Be on Si's site next to vanadium (V, which isn't a vacancy) on Si's site in 4H-SiC (space group P63mc) (4H polytype, charge 0, spin 1/2, on the hexagonal site of Si and the quasi-cubic site of Si, about C1 symmetry, nucleus: V with 4 C at 1.85 to 1.97 Å, part of the defect, 4.45 Å from the atom with the most spin) was studied in r2SCAN on HSE06 geometries, where its spin density integrated over the atom's Voronoi cell equals 0.010 electrons. Within r2SCAN ΔSCF on r2SCAN+rVV10 geometries, an O atom (bonded to C; O-C 1.14 Å; one of 4 alike) of intact adsorbed dicobalt hexacarbonyl tert-butylacetylene on O-covered Ir(111) (0.25 ML, fcc sites, 2×2) (coverage 0.98 per nm²) (remark: not checked against measurements; at best metastable, as a reacted form is lower) is found to have an initial-state part of the O 1s shift (relative to O bonded to C in gaseous CCTBA, after adding the adsorbate-free surface's work function) of 0.97 eV.